Simulation summary

Calculations on thermal ALD of Ni2Al3 on Al-terminated Ni2Al3(10-11) from NiCl2, then Al(N(CH3)2)3, then H2 (doses: 10 Pa for 2 s then 100 Pa for 10 s then 100 Pa for 10 s, with 5 s purges) with a mean-field microkinetic model on rev-vdW-DF2 (worse than guessing on published processes) (remark: this model missed its lab check; growth may be false or begin too cold, as the functionals may put it too far downhill; growth from the precursor alone may be false; by-products leave only because the model's crowding weakens their binding; self-limited growth, off the film's composition, with solid C favoured; growth that counts as self-limited may still rise with the dose) yield a net growth per cycle of aluminum at a deposition temperature of 300 °C of 1.4 atoms/nm² and a net growth per cycle of nickel at a deposition temperature of 300 °C of 3.9 atoms/nm².